Calculated properties

| compound | symmetry | case | theory | remark | result |
|---|---|---|---|---|---|
| quartz (silica) | P3_221 | N_O–Al_Si, charge 0, spin 1, about C1 symmetry, nucleus: Si with 3 O at 1.59 Å and 1 N at 1.77 Å, 1.77 Å from the atom with the most spin | PBEsol on HSE06 geometries | - | N↑ − N↓ in the atom's Voronoi cell 0.010 electrons |
| Si2N2O | Cmc21 | vacancy of N next to interstitial H, charge -1, spin 1/2, about C1 symmetry, nucleus: Si with 1 O at 1.68 Å, 2 N at 1.78 to 1.80 Å and 1 Si at 2.52 Å, 2.69 Å from the atom with the most spin | HSE06 | this charge is never the stable one | N↑ − N↓ in the atom's Voronoi cell 0.180 electrons; s-orbital spin population in the atom's PAW sphere 0.009 electrons; Np↑ − Np↓ in the atom's PAW sphere 0.035 electrons; d contribution to the site's PAW-sphere spin magnetisation 0.026 electrons |
| silicon | - | O_i–F_i, charge 0, spin 1/2, about Cs symmetry, nucleus: Si with 4 Si at 2.31 to 2.36 Å, 2.31 Å from the atom with the most spin, mean of 2 alike | DD-PBE0 on HSE06 geometries | this charge is never the stable one | N↑ − N↓ in the atom's Voronoi cell 0.025 electrons |
| monoclinic HfO2 | P21/c | N on O's site next to Si on Hf's site, charge +2, spin 1/2, on the O site with 3 Hf at a mean 2.08 Å, about C1 symmetry, nucleus: Si with 4 O at 1.71 to 1.78 Å and 1 N at 1.82 Å, part of the defect, 1.82 Å from the atom with the most spin | DD-PBE0 on HSE06 geometries | - | N↑ − N↓ in the atom's Voronoi cell -0.002 electrons |
| theta-Al2O3 | C2/m | F on O's site, charge 0, spin 1/2, on the O site with 3 Al at a mean 1.79 Å, about Cs symmetry, nucleus: Al with 6 O at 1.84 to 2.01 Å, 3.23 Å from the atom with the most spin, mean of 2 alike | r²SCAN on HSE06 geometries | this charge is never the stable one | N↑ − N↓ in the atom's Voronoi cell 0.006 electrons |
| β-Si3N4 | P63/m | Ti on Si's site next to interstitial H, charge 0, spin 1/2, about Cs symmetry, nucleus: Si with 4 N at 1.73 to 1.74 Å, 4.64 Å from the atom with the most spin | r²SCAN on HSE06 geometries | - | N↑ − N↓ in the atom's Voronoi cell 0.002 electrons |
| gallium phosphide | - | Ga_i center, charge 0, spin 1/2, about Cs symmetry, nucleus: Ga with 4 P at 2.33 to 2.38 Å, 2.93 Å from the atom with the most spin | HSE06 | this charge is never the stable one; the state is in doubt | N↑ − N↓ in the atom's Voronoi cell 0.022 electrons; s-orbital spin population in the atom's PAW sphere 0.004 electrons; Np↑ − Np↓ in the atom's PAW sphere -0.002 electrons; d contribution to the site's PAW-sphere spin magnetisation 0.012 electrons |
| 4H-silicon carbide | - | V_Si–P_Si, 4H polytype, charge 0, spin 3/2, on the hexagonal site of Si and the quasi-cubic site of Si, about Cs symmetry, nucleus: Si with 4 C at 1.83 to 1.92 Å, 4.92 Å from the atom with the most spin, mean of 2 alike | DD-PBE0 on HSE06 geometries | - | N↑ − N↓ in the atom's Voronoi cell 0.009 electrons |
| indium phosphide | - | V_In center, charge -2, spin 1/2, about C3v symmetry, nucleus: P with 3 In at 2.51 to 2.53 Å, 4.0 Å from the atom with the most spin, mean of 3 alike | DD-PBE0 on HSE06 geometries | - | N↑ − N↓ in the atom's Voronoi cell 0.022 electrons |
| monoclinic ZrO2 | P21/c | Cu on Zr's site, charge -2, spin 1/2, about C1 symmetry, nucleus: Zr with 7 O at 2.01 to 2.31 Å, 3.6 Å from the atom with the most spin | HSE06 | - | N↑ − N↓ in the atom's Voronoi cell 0.003 electrons; s-orbital spin population in the atom's PAW sphere 0.001 electrons; d contribution to the site's PAW-sphere spin magnetisation 0.002 electrons |
| beta-gallium(III) oxide | C2/m | V_Ga–Si_Ga, charge -1, spin 1/2, on the Ga site with 4 O at a mean 1.84 Å and the Ga site with 4 O at a mean 1.84 Å, about Cs symmetry, nucleus: Si with 6 O at 1.74 to 1.86 Å, part of the defect, 3.82 Å from the atom with the most spin | PBEsol on HSE06 geometries | this charge is never the stable one | N↑ − N↓ in the atom's Voronoi cell -0.001 electrons |
| zinc-blende SiGe | - | V_Si–P_Si, an ordered alloy, charge 0, spin 1/2, about C1 symmetry, nucleus: Si with 4 Ge at 2.40 to 2.49 Å, 5.81 Å from the atom with the most spin | r²SCAN on HSE06 geometries | the ground state is unsure | N↑ − N↓ in the atom's Voronoi cell 0.042 electrons |